DFT results

Task: estimate the HISS result for Zr3Co6Al2In (Immm).
Answer: total magnetic moment per atom 0.79 Bohr magnetons per atom